crystal; case; method; remark; calculated HOMO–LUMO gap of the thin slab at the transition state, including surface states [eV]
a-SiO₂ with a free-OH surface coverage of 1.4 groups/nm²; etch step (*O)3SiF + HF(g) + NH3(g) → (*O)2SiF2 + *OH + NH3(g) (HF breaking the Si-O back bond, with NH3 as the proton's relay), at the silicon atom that originally has one 1.58 Å Si-F bond and 1.63, 1.63 and 1.65 Å Si-O bonds, losing the 1.65 Å bond, 1.45 nm² per cell; HSE06-D3(BJ)//r2SCAN+rVV10; "one patch of a glass that a learned potential made; one site of one small amorphous model; the saddle covers only a later part of the step; the surface is metastable, as it has a lower form"; 6.71